Simulation summary

Compound	Space group	Theory	Result
gallium dichloride	Pnna, no. 52	r2SCAN+rVV10	centroid of the Ga-projected phonon DOS 125 cm-1; centroid of the Cl-projected phonon DOS 162 cm-1
thortveitite (Sc2Si2O7)	C2/m	r2SCAN	centroid of the Sc-projected phonon DOS 285 cm-1; centroid of the Si-projected phonon DOS 589 cm-1; centroid of the O-projected phonon DOS 501 cm-1
Sr2YSbO6	P21/c	r2SCAN	centroid of the Sr-projected phonon DOS 129 cm-1; centroid of the Y-projected phonon DOS 211 cm-1; centroid of the Sb-projected phonon DOS 249 cm-1; centroid of the O-projected phonon DOS 401 cm-1
dicalcium nitride	R$\bar{3}$m, no. 166	r2SCAN+rVV10	centroid of the Ca-projected phonon DOS 200 cm-1; centroid of the N-projected phonon DOS 361 cm-1
ThTc2	P63/mmc	r2SCAN	centroid of the Th-projected phonon DOS 90 cm-1; centroid of the Tc-projected phonon DOS 148 cm-1
BaCaMg$_2$Ge$_2$	P$\bar{3}$m1, no. 164	r2SCAN	centroid of the Ba-projected phonon DOS 74 cm-1; centroid of the Ca-projected phonon DOS 162 cm-1; centroid of the Mg-projected phonon DOS 212 cm-1; centroid of the Ge-projected phonon DOS 121 cm-1
orthorhombic palladium disulfide	-	r2SCAN+rVV10	centroid of the Pd-projected phonon DOS 151 cm-1; centroid of the S-projected phonon DOS 292 cm-1
DyAsSe	Pnma, no. 62	r2SCAN	centroid of the Dy-projected phonon DOS 108 cm-1; centroid of the As-projected phonon DOS 145 cm-1; centroid of the Se-projected phonon DOS 155 cm-1
LiYMo3O8	P3m1	r2SCAN+U	centroid of the Li-projected phonon DOS 509 cm-1; centroid of the Y-projected phonon DOS 160 cm-1; centroid of the Mo-projected phonon DOS 222 cm-1; centroid of the O-projected phonon DOS 440 cm-1
molybdenum oxytrichloride	P2$_1$/c, no. 14	r2SCAN+U+rVV10	centroid of the Mo-projected phonon DOS 214 cm-1; centroid of the O-projected phonon DOS 431 cm-1; centroid of the Cl-projected phonon DOS 193 cm-1
strontium diselenite	P$\bar{1}$, no. 2	r2SCAN	centroid of the Sr-projected phonon DOS 132 cm-1; centroid of the Se-projected phonon DOS 246 cm-1; centroid of the O-projected phonon DOS 411 cm-1
CsCl-type cesium bromide	Pm$\bar{3}$m, no. 221	r2SCAN+rVV10	centroid of the Cs-projected phonon DOS 56 cm-1; centroid of the Br-projected phonon DOS 76 cm-1